When Ba2IrPtZn6 (#225) is calculated with DFT-r2SCAN, the distance between the nearest iridium and zinc atoms is 2.43 angstrom, the distance between the nearest platinum and zinc atoms is 2.45 angstrom and the distance between the nearest barium and zinc atoms is 3.45 angstrom.